Calculated properties

ScZr4 (I4/m) by GGA-PBEsol → incompressibility 87 GPa
ScGaAlN3 (Imm2) by PET-OMat-S (machine-learned potential) → incompressibility 212 GPa
ReRu2 (P6_3/mmc, No. 194) by PET-OMat-S (machine-learned potential) → incompressibility 306 GPa
ZrSn6 (Fm-3m, No. 225) by MACE-MPA-0 (machine-learned potential) → incompressibility 63 GPa
V2MoRu (P4/mmm, No. 123) by GGA-PBEsol → incompressibility 264 GPa
Cu2AgAu (P2/m) by EAM (force field) → incompressibility 135 GPa
TiMnRhPb (F-43m, No. 216) by HISS → incompressibility 190 GPa
RuRh2Pt (I-4m2, No. 119) by HSE → incompressibility 309 GPa
Lu4C2SbAs (P-6m2, No. 187) by PET-OMat-S (machine-learned potential) → incompressibility 91 GPa
Hf3TiCN3 (Pm-3m, No. 221) by r²SCAN → incompressibility 279 GPa
SnGeSSe (Pmn2_1, No. 31) by rVV10 → incompressibility 29 GPa
MgScZnSn (F-43m, No. 216) by PET-OMAD-S (machine-learned potential) → incompressibility 60 GPa
Sr2CaAu (Amm2, No. 38) by GGA-PBEsol → incompressibility 22 GPa
Mg2GeS4 (I-42m) by MACE-MPA-0 (machine-learned potential) → incompressibility 35 GPa
LiHfIrSi (F-43m, No. 216) by PET-MAD-S 1.6+D3(BJ) (machine-learned potential) → incompressibility 164 GPa
TaMo8 (I4/mmm, No. 139) by MACE-MPA-0 (machine-learned potential) → incompressibility 314 GPa
KBaSeI (P4/mmm, No. 123) by GGA-PBEsol → incompressibility 26 GPa
CuGeF6 (P-1, No. 2) by GGA-PBEsol → incompressibility 31 GPa
MnAlSn (Pnma, No. 62) by GGA-PBEsol → incompressibility 138 GPa
NaLaTi2O6 (R3, No. 146) by GGA-PBEsol → incompressibility 154 GPa
Sr6SnO8 (Fm-3m, No. 225) by MACE-MPA-0 (machine-learned potential) → incompressibility 83 GPa
Mg2TiAl (P4/mmm, No. 123) by HSE → incompressibility 74 GPa
Ru4HfSi3 (Im-3m, No. 229) by r²SCAN → incompressibility 264 GPa
Ca2Zn3Si (R-3m, No. 166) by MACE-MPA-0 (machine-learned potential) → incompressibility 62 GPa